Simulation summary

- Ta((CH3)3CN)(CH3NCH2)(N(CH3)2)2 adsorbed on Si-terminated TaSi2(10-12): rev-vdW-DF2 maximum C-N bond length within the adsorbate 1.50 Å, max. C-C bond length (adsorbate) 1.54 Å
- O-transfer step from adsorbed CH₃C(CH₂)O to the Mo(110) surface, CH₃C(CH₂)O* → CH₃CCH₂* + O*: optB88-vdW//rev-vdW-DF2 (remark: the same calculation in rev-vdW-DF2 missed its lab check) forward activation barrier from the adsorbed reactant 0.64 eV
- gaseous ZrCpCl2, name: dichloro(cyclopentadienyl)zirconium: binary-encounter-Bethe (BEB) theory on Hartree-Fock orbitals with an ωB97M-V threshold (remark: not checked against measurements; Hartree-Fock's electronic state may differ from DFT's) maximum total electron-impact ionization cross section 20.7 Å², electron ionization (EI) cross-section peak energy 72 eV
- (101)-oriented SiO₂ in the alpha-cristobalite phase with 4.9 surface F atoms per nm², etch step (*O)2SiF2 + CF4(g) → (*O)SiF3 + *OCF3 (CF4 breaking the Si-O back bond; once the site has reacted with 1 HF), computational cell spanning 1.63 nm² in the surface plane: HSE06-D3(BJ)//r²SCAN+rVV10 with a CCSD(T) cluster correction (remark: r2SCAN+rVV10 missed its lab check on barriers) energy barrier from the adsorbed reactants to the transition state 3.72 eV, transition state energy ETS referenced to the free reactants 3.56 eV, reverse barrier height 2.93 eV, overall reaction barrier, taken as the greatest climb from any state to one after it 3.72 eV
- β-Si3N4 in P63/m, P on Si's site, charge -2, spin 1/2, about C1 symmetry, nucleus: Si with 4 N at 1.72 to 1.75 Å, 2.89 Å from the atom with the most spin, mean of 2 alike: hybrid DFT (HSE06) (remark: this charge is never the stable one; the isotropic part lacks core polarization) ²⁹Si a_iso -32.7 MHz, ²⁹Si anisotropic hyperfine parameter b (with A∥ = a + 2b) -1.95 MHz
- atomic F adsorbed on bare amorphous InGaZnO4, coverage 0.86 per nm²: ωB97M-V//r²SCAN+rVV10 (remark: not checked against measurements; one small patch, and a learned potential made the glass) ΔE_ads (negative means binding) -2.38 eV, ΔE_ads relative to ½ F₂(g) -1.56 eV
- 5-cation-layer unsupported (011) slab of polar Pmn2_1 HfO₂, indexed on a 3.4 × 5.1 × 3.8 Å cell, in-plane lattice relaxed, with areas as cut, bare, faces named by its polarization as cut: one-shot HSE06 on r²SCAN+rVV10 orbitals and geometries (remark: not checked against measurements; the film left that phase as it relaxed, and what it became depends on the search) surface excess energy per unit area relative to the parent crystal, averaged over both sides 0.609 J m⁻², energy with respect to the bulk monoclinic (P21/c) phase 301.3 meV per cation
- amorphous In-Ga oxide (In:Ga = 1:2), O atom (bonded to 3 Ga; 3.00 Å from the defect) at an O vacancy holding two H (charge +2; as one H on metal and a hydroxyl; the missing O was bonded to 1 In and 2 Ga; nearest metals Ga at 1.8 Å, In at 2.1 Å, Ga at 2.2 Å, In at 3.3 Å and Ga at 3.6 Å): HSE06 on r²SCAN geometries (remark: such values missed their lab check; a learned potential made the glass; the structure isn't a minimum in HSE06) C_Q (e²qQ/h) of ¹⁷O 6.87 MHz
- amorphous In-Ga-Zn oxide (In:Ga:Zn = 1:2:1), O atom (bonded to 1 Ga and 2 Zn; 2.47 Å from the defect) at an O vacancy (charge 0; the missing O was bonded to 1 In, 2 Ga and 1 Zn; nearest metals Ga at 1.6 Å, In at 1.7 Å, Ga at 2.1 Å, Zn at 2.5 Å and Zn at 3.6 Å): HSE06 on r²SCAN geometries (remark: such values missed their lab check; a learned potential made the glass) C_Q (e²qQ/h) of ¹⁷O 4.23 MHz
- Si in #227, (111) cleavage through a layer of substitutional N on Si sites, nitrogen sheet concentration 1.95/nm², equivalent to 1 in every 4 primitive planar cells, neutral supercell, split at an interlayer distance of 2.36 Å: DFT (r2SCAN) cleavage stress σ at an opening of 0.25 Å (unrelaxed) 20.1 GPa, cleavage stress σ at an opening of 0.45 Å (unrelaxed) 23.9 GPa, cleavage stress σ at an opening of 0.49 Å (unrelaxed) 24.0 GPa, cleavage stress σ at an opening of 0.65 Å (unrelaxed) 22.8 GPa, cleavage stress σ at an opening of 0.9 Å (unrelaxed) 18.4 GPa, cleavage stress σ at an opening of 1.4 Å (unrelaxed) 11.6 GPa
- polar orthorhombic (Pca21) Hf₀.₅Zr₀.₅O₂ with Co on 6.25% of the cation sites and compensating vacancies on 3.12% of the O sites, zero stress, one Hf₁₅Zr₁₅Co₂O₆₂ special quasirandom structure (SQS): DFT (PBEsol) (remark: not checked against measurements; the gap is narrow, which makes responses unsure) arithmetic mean of the Voigt and Reuss bulk moduli 204 GPa, Hill average of the shear modulus, μH 93 GPa
- loss of one H atom from adsorbed CH₂CCHCCH to the Al/Rh-terminated RhAl(110) surface, leaving CH₂CCHCC* and H*: rev-vdW-DF2 d(C–H) at the transition state for the bond being cleaved 1.61 Å, absolute value of the transition-state imaginary frequency, frozen slab 822 cm-1, net adsorbate charge at the transition state from Bader analysis -1.94 e, ΔZPE‡ (forward) -0.15 eV
- initially bare W(110), after adsorbing 1.2 F per nm², reaction F(g) → F(surface), 0.85 nm² cell: r²SCAN+rVV10 (remark: this method missed its lab check) avg. reaction energy, zero to current coverage -4.97 eV
- gaseous MnI(CO)3, name: tricarbonyliodomanganese: r²SCAN-D4//ωB97X-D3(BJ) (remark: not checked against measurements; probably a little low, as the bonds to iodine come out too short) anion vertical detachment energy 2.57 eV
- free pair of neutral scandium and rhenium atoms, lowest-energy state found, with respect to the isolated atoms: scalar-relativistic MP2 (remark: not checked against measurements; lacks spin-orbit coupling, which matters here; far from CCSD(T), as second order isn't enough) interaction energy at a separation of 1.3 Å 24.85 eV, interaction energy at a separation of 1.4 Å 12.60 eV, interaction energy at a separation of 1.5 Å 5.273 eV, interaction energy at a separation of 1.6 Å 1.186 eV, interaction energy at a separation of 2 Å -2.911 eV
- gas-phase dissociative electron attachment e⁻ + CuH(dmap) → Cu(dmap)⁻ + H, dmap: 1-dimethylamino-2-propoxo: r²SCAN-D4//ωB97X-D3(BJ) (remark: not checked against measurements) thermochemical threshold Eth(0 K) 2.03 eV
- gaseous AlO(OH), name: hydroxooxoaluminium: binary-encounter-Bethe (BEB) theory on Hartree-Fock orbitals with an ωB97M-V threshold (remark: not checked against measurements) total cross section for ionization by electron impact at 70 eV 6.39 Å², total cross section for ionization by electron impact at 100 eV 6.34 Å², total cross section for ionization by electron impact at 200 eV 5.21 Å², total cross section for ionization by electron impact at 500 eV 3.15 Å², total cross section for ionization by electron impact at 1000 eV 1.93 Å²
- reaction cyclo[CCHCHCHCH]* → cyclo[CCCHCHCH]* + H* on Si-terminated NbSi₂(10-12): RPBE//rev-vdW-DF2 (remark: not checked against measurements; the surface itself rearranges) ΔE of reaction with adsorbates at infinite separation -0.28 eV
- Mo3P in I-42m: rev-vdW-DF2 (remark: not checked against measurements) formation enthalpy at 298 K including harmonic vibrational contributions, with solid Mo and black phosphorus as reference states -0.352 eV per atom
- 5-layer stack of WSe2 in AbA BcB AbA BcB CaC stacking, atomic planes listed from the bottom, A/B/C for anions and a/b/c for cations: DFT (LDA) (remark: not checked against measurements; the LDA lacks long-range dispersion) areal binding energy per interlayer interface 12.44 meV/Å^2
- Ga1 N1 in #186, (0001) I1 intrinsic stacking fault, 10×10²⁰ h⁺/cm³ in the valence band: DFT (r2SCAN) (remark: not checked against measurements) fault energy per unit area 25.3 mJ/m²
- gaseous GeMe3(NSi2H6)⁺, doublet, cation of: (disilylamino)trimethylgermane: ωB97X-D3(BJ) maximum Hirshfeld α − β electron population of any one Me ligand 0.03, Hirshfeld spin population on the disilylamido ligand 0.91
- β-Ga₂O₃ in #12, Fe_Ga, charge +1, spin 2, on the Ga site with 6 O at a mean 2.00 Å, about C1 symmetry, nucleus: O with 2 Ga at 1.84 to 1.94 Å and 1 Fe at 1.96 Å, 1.96 Å from the atom with the most spin: r²SCAN on HSE06 geometries (remark: the ground state is unsure) ¹⁷O quadrupole coupling constant 4.15 MHz, net unpaired spin inside the atomic Voronoi polyhedron 0.205 electrons
- B3 Br1 La2 in #187, structure optimized with r2SCAN: LAK + Boltzmann transport with a constant mean free path (remark: the same calculation in r2SCAN missed its lab check; the mean Hall coefficient's sign depends on the scattering that is assumed) weak-field ordinary Hall coefficient at 295 K with the magnetic field along the a axis -10.4 ×10⁻¹⁰ m³/C, ordinary weak-field Hall coefficient at 295 K with the field along the c axis (negative for electron-like carriers) 1.07 ×10⁻¹⁰ m³/C, ordinary ⟨RH⟩ (295 K, B → 0, orientation average) -6.57 ×10⁻¹⁰ m³/C
- SiCl₃N(C(CH₃)(NCH(CH₃)₂))(CH(CH₃)₂) on the Co/Si-terminated CoSi(100) surface: optB88-vdW//rev-vdW-DF2 (remark: the same calculation in rev-vdW-DF2 missed its lab check on binding energies; a lower, chelated state may have been missed) ΔG_ads (harmonic approximation, 200 °C, 10 Pa) 0.36 eV, ΔG_ads (harmonic approximation, 300 °C, 10 Pa) 0.66 eV, ΔG_ads (harmonic approximation, 400 °C, 10 Pa) 0.95 eV
- an adlayer of CHC on Si-terminated NiSi2(111), 1.15 nm² cell: RPBE//rev-vdW-DF2 (remark: not checked against measurements) average formation energy per adsorbate with respect to CH₄ and H₂ gases, 0.9 adsorbates/nm² 4.26 eV
- hafnon (HfSiO₄), v_Hf, total magnetization (μB): 0 for q = -2, 1 for q = -3: HISS (remark: a lower electronic state was found; one charge is never the lowest (negative U); such values missed their lab check) relaxation energy in charge state -2, from the equilibrium geometry of charge state -3 3.53 eV, relaxation energy in charge state -3, from the equilibrium geometry of charge state -2 5.37 eV
- a-InGaZnO (In:Ga:Zn = 4:2:3), In atom (bonded to 6 O at 2.09 to 2.45 Å), defect-free quenched configuration #2: LAK on r²SCAN geometries (remark: such values missed their lab check, which had only other elements; a learned potential made the glass) ¹¹⁵In NMR quadrupolar coupling parameter C_Q 203 MHz
- amorphous Al2O3 with 7.2 OH per nm², tricarbonyl(cycloheptatriene)molybdenum adsorbed on a full inhibitor layer of (dimethylamino)trimethylsilane (bound by SiMe3(NMe2) + H* → SiC3H9* + C2H7N; 2.7 per nm²), less one molecule per cell,, 1.11 nm² cell: transition-state theory on HSE06-D3(BJ)//r²SCAN+rVV10 (remark: not checked against measurements; one patch of a glass that a learned potential made; the slab has a lower form; with estimated vibrations) Arrhenius activation energy of molecular desorption at 250 °C 0.99 eV, log10 of the rate coefficient for molecular desorption in s⁻¹ at 150 °C 8.1, log10 of the rate coefficient for molecular desorption in s⁻¹ at 250 °C 10.4, log10 of the rate coefficient for molecular desorption in s⁻¹ at 350 °C 11.9
- amorphous In-Ga-Zn oxide (In:Ga:Zn = 3:1:1), O atom (bonded to 3 In and 1 Ga; 3.84 Å from the defect) at an O vacancy holding one H (charge +1; as H on metal; the missing O was bonded to 2 In and 2 Zn; nearest metals Zn at 2.0 Å, In at 2.1 Å, In at 2.4 Å, Zn at 2.6 Å and Zn at 3.1 Å): LAK on r²SCAN geometries (remark: such values missed their lab check; a learned potential made the glass) C_Q (e²qQ/h) of ¹⁷O 2.98 MHz
- porous carbon-doped oxide (SiCOH) with a methyl-to-silicon ratio of 2:3 (Si₂₇C₁₈O₄₅H₅₄ supercell), one He atom, at one supercell's bottleneck, with a closest He–H contact of 3.22 Å and its centre 3.19 Å from the nearest atom of the empty host: PBE0-D3(BJ) on r²SCAN+rVV10 geometries (remark: not checked against measurements; the glass is a bond-switching model) energy barrier for permeation from the gas phase to the highest saddle point on the most favourable path through the glass -0.01 eV, energy barrier for diffusion along the easiest path through the glass (highest point minus lowest-energy site) 0.02 eV
- amorphous In-Ga-Zn oxide (In:Ga:Zn = 1:1:2), O atom (bonded to 1 In and 3 Zn at 1.93 to 2.11 Å), defect-free, quenched sample 2: HSE06 on r²SCAN geometries (remark: such values missed their lab check; a learned potential made the glass) C_Q (e²qQ/h) of ¹⁷O 2.43 MHz